Calculated properties

formula; space group; case; theory; theoretical direct band gap [eV]; expt.
monoclinic TiGe2O6; C2, #5; uniaxially strained by +3% along [001]; optB88-vdW; 4.120; -
triclinic ruthenium tetraphosphide; -; -; HSE06; 2.161; band gap 0.64 eV (h, triclinic, powder, 400 to 550 K, thermal gap, twice the resistivity activation energy, resistivity vs temperature)
triclinic Ba4Se3S5; P1, #1; -; LDA; 0.931; -
orthorhombic Pb2HfTiO6; Pmm2, #25; -; PBEsol+U; 2.609; -